Computed values

Task: estimate the r²SCAN+D4 result for hexagonal ordered Na0.5Li0.5O (11-20) in P63/mmc, hexagonal (t_film = 4.9 Å).
Answer: valence band maximum below the vacuum level 3.75 eV

Task: estimate the HSE06 result for monoclinic Au8Ag2InGa in C2/m, monoclinic.
Answer: DOS within ~0.4 eV of EF 0.244 states/eV per atom and mixing enthalpy with respect to Cmmm Au4AgGa and Cmmm Au4AgIn 2.010 meV per atom

Q: What does HSE06 give for orthorhombic iron(II) sulphate (FeSO4) in Pmn21, orthorhombic (remark: not the ground state)?
A: The computed largest energy gap near the Fermi level is 4.106 eV, the computed energy separation between the highest filled and lowest empty states is 4.106 eV and the maximum local spin moment is 3.616 μ_B.
In experiments on FeSO4 (CrVO4 type, Cmcm), the ordered moment is 4.1 μB (for Fe).

Q: What does PBEsol give for tetragonal MgMnCu2S4 (100) in I-42m, tetragonal (t_film = 13.3 Å)?
A: The magnetic moment per atom is 0.47 μB/atom.

Task: estimate the PBEsol result for orthorhombic Ca2PF (010) in Pmmn, orthorhombic (t_film = 10.6 Å).
Answer: valence band maximum below the vacuum level 2.26 eV

Task: estimate the PBEsol result for the (10-10) surface of Sc3Ru2IrAl3 in P-62m (5.9 Å film).
Answer: DOS within ~0.2 eV of EF 0.531 states/eV per atom

Q: What does r²SCAN give for a neutral calcium vacancy (V_Ca) in triclinic SrCaZn2As3 in P-1, triclinic (28-atom cell, chemical potentials of the pure elements)?
A: The formation energy is 4.01 eV.

Task: estimate the PET-OMat-S (machine-learned potential) result for Co4Pd8NiPt3 in R3m.
Answer: bulk modulus K 177 GPa

Q: What does HSE06 give for orthorhombic Ti2Ni2GeSi (010) in Pmc21, orthorhombic (t_film = 7.0 Å)?
A: The DOS within ~0.2 eV of EF is 0.586 states/eV per atom.

Task: estimate the HISS result for monoclinic Rb2TeO2F4 (110) in C2/m, monoclinic (t_film = 5.2 Å).
Answer: valence band maximum below the vacuum level 7.41 eV

Task: estimate the rev-vdW-DF2 result for Mn3Fe5 in Pmm2.
Answer: DOS within ~0.4 eV of EF 1.261 states/eV per atom and maximum local spin moment 0.002 μ_B

Q: What does r²SCAN give for tetragonal ZrAu2 in I4/mmm, tetragonal?
A: The computed band-gap energy is 0.00 eV.

Q: What does SevenNet-0 (machine-learned potential) give for a neutral gallium antisite on the gold site (Ga_Au) (10-fold site) in tetragonal Au7GaSn2Sb2 in I4/mmm, tetragonal (24-atom cell, chemical potentials of the pure elements)?
A: The formation energy is -0.51 eV.

Task: estimate the HSE06 result for tetragonal Mg3TiNi4 (110) in P4/mmm, tetragonal (t_film = 4.2 Å) (remark: doubtful: it includes the strain energy of another functional's geometry).
Answer: E_surf 1.33 J/m²

Task: estimate the SevenNet-l3i5 (machine-learned potential) result for a neutral niobium vacancy (V_Nb) (next to 1 C and 5 N) in monoclinic Ti5Nb3C2N6 in Pm, monoclinic (32-atom cell, chemical potentials of the pure elements).
Answer: formation energy 2.43 eV

Task: estimate the MS1 result for a zinc-on-copper substitution (Zn_Cu) (next to 8 Al and 2 Ru) in tetragonal RuIrCu2Al8 in P422, tetragonal (substitution level 1/8) (remark: doubtful: it includes the strain energy of another functional's geometry).
Answer: substitutional energy 0.45 eV

Task: estimate the r²SCAN result for orthorhombic CsPSSe2 (110) in Immm, orthorhombic (t_film = 11.4 Å).
Answer: valence band maximum below the vacuum level 5.09 eV

Task: estimate the r²SCAN+SOC result for a lutetium-on-platinum substitution (Lu_Pt) in CaF2-type platinum dialuminide (substitution level 1/16).
Answer: DOS within ~0.4 eV of EF 0.364 states/eV per atom

Task: estimate the r²SCAN result for the (11-20) surface of MoRu7 in P-6m2 (5.4 Å film).
Answer: E_surf 3.34 J/m²

Q: What does HSE06+D3 give for triclinic AgBSe2 in P-1, triclinic?
A: The electron band mass is 0.39 m_e.

Task: estimate the PBEsol result for triclinic AgAu3Hg2O8 in P-1, triclinic.
Answer: computed band-gap energy 0.60 eV

Task: estimate the AM05 result for rhombohedral Pt6In8Si in R-3, rhombohedral.
Answer: enthalpy of formation -0.42 eV atom⁻¹

Q: What does r²SCAN give for the (110) surface of MoGaO4 in I41md (9.2 Å film)?
A: The WF is 5.31 eV.

Q: What does PBEsol give for tetragonal CsRbCaCl4 in I4mm, tetragonal?
A: The Debye temperature from elastic wave velocities is 173.5 K.

Task: estimate the r²SCAN result for tetragonal Sc2CuGa2 in P4/mbm, tetragonal.
Answer: DOS within ~0.2 eV of EF 0.596 states/eV per atom

Q: What does HSE06 give for a zinc-on-gallium substitution (Zn_Ga) in orthorhombic Y3GaS6 in Cmc21, orthorhombic (substitution level 1/4) (remark: doubtful: it includes the strain energy of another functional's geometry)?
A: The substitutional energy is 1.80 eV.

Task: estimate the HSE06 result for monoclinic ordered RuAl0.5Ga1.5 in C2, monoclinic.
Answer: computed band-gap energy 0.60 eV

Task: estimate the vdW-DF-cx result for tetragonal Y5PtTe4 (110) in I4/mmm, tetragonal (t_film = 8.9 Å).
Answer: computed band-gap energy 0.00 eV

Q: What does vdW-DF2 give for Sc3Pd2In3 in P-62m?
A: The DOS within ~0.4 eV of EF is 0.627 states/eV per atom.

Task: estimate the r²SCAN result for Hf3VN4 in Pm-3m (remark: not the ground state).
Answer: ρ 11.91 g cm⁻³, mean NN distance 2.237 Å, a-axis length 4.474 Å, average distance from Hf to its 6 nearest neighbors 2.237 Å and average distance from V to its 6 nearest neighbors 2.237 Å

Task: estimate the BLYP+D3 result for tetragonal ordered AlP0.8Sb0.2 in I-4, tetragonal (remark: doubtful).
Answer: electron band mass 0.35 m_e

Task: estimate the PBEsol result for Mg2YSc3Pd6 in I4mm.
Answer: DOS within ~0.4 eV of EF 0.529 states/eV per atom, shear modulus (VRH average) 35.83 GPa, E_VRH 97.00 GPa, highest zone-center phonon frequency of the computed cell 286.1 cm⁻¹, mixing enthalpy with respect to P4/mmm MgSc2Pd3 and P4/mmm MgY2Pd3 10.85 meV per atom and isotropic Poisson ratio (VRH) 0.353